Simulation summary

Calculations on the initial uptake of bis(cyclopentadienyl)ruthenium after the inhibitor bis(dimethylamino)dimethylsilane (100 Pa; a layer with a one-molecule gap in each cell wherever it stays, which leaves SiOCH with none) on bare Ru(0001) versus methylated amorphous SiO2 (a model of SiOCH), with 2.8 Si-CH3 and 1.4 OH per nm² (precursor at 10 Pa) with transition-state theory on rev-vdW-DF2//r2SCAN+rVV10 (no better than guessing on published processes) (remark: this method missed its lab check on sticking probabilities; first steps on ideal surfaces, not a film's selectivity; one patch of a glass that a learned potential made; the slab may have a lower form; this approach missed its lab check on selectivity; uptake on Ru(0001) is rough; uptake on SiOCH may be too low) yield a log10 uptake rate on Ru(0001) minus log10 uptake rate on SiOCH at 150 °C of 22.7, a log10 uptake rate on Ru(0001) minus log10 uptake rate on SiOCH at 250 °C of 18.1 and a log10 uptake rate on Ru(0001) minus log10 uptake rate on SiOCH at 350 °C of 15.0.